DFT results

crystal  theory  remark  log10 of the compensating charge concentration in cm⁻³
WS2, doped with 10^20.65 cm⁻³ Ta, grown at 1100 °C with anion share 0.8  Ours   (r2SCAN)  an upper limit  12